Computed values

Ge(100)-(2×1), with one Cl on each dimer atom, etch step (*Ge)2(*GeCl)GeCl + H2O(g) → (*Ge)2(*GeCl)Ge(OH) + HCl(g) (H2O replacing Cl), 1.28 nm² cell / r²SCAN+rVV10 / length of the new Ge-O bond in the product: 1.78 Å